Q: What does r2SCAN+rVV10 give for the band of the O-H stretch of OH bonded to two Al (one mode per cell) at the reacting site after the step O-H* + (O)2HfCl2* → (O)3HfCl* + HCl (earlier: HfCl4 binds at O-H and loses Cl as HCl, then the grafted group loses Cl as HCl to another O-H) on (0001)-oriented α-Al₂O₃ with a hydroxylated surface (15.3 bridging OH sites/nm²) (computational cell 1.4 nm² in area) (remark: not checked against measurements; the product may have lower forms)?
A: The infrared intensity (per cell, field normal to the surface) is 15 km/mol.

Task: estimate the transition-state theory on r2SCAN+rVV10 with PBEsol's prefactor result for a lone Ag adatom on stepped Hf(0001) at the B step (triangular microfacet) (remark: this method missed its lab check on barriers; the slab's magnetism may be an artefact).
Answer: rate per path of descending the step by a hop (25 °C) 0.75 s⁻¹, rate per path of descending the step by a hop (100 °C) 220 s⁻¹, rate per path of descending the step by a hop (250 °C) 140000 s⁻¹ and rate per path of descending the step by a hop (400 °C) 5.2e+06 s⁻¹